DFT results

- HZO [Cmmm]: GGA-PBE volume 12.9 Å3/atom
- In3PAs2 [P3m1]: GGA-PBE formation energy from the elements -0.23 eV per atom